Mg6MnN5 (P6_3/mcm, hexagonal) by r2SCAN -> effective mass of electrons in the (001) plane 1.4 m₀, electron m* (∥ c) 1.1 m₀
VRh8Ga2 (C2/m) by r2SCAN -> E_form -0.4 eV per atom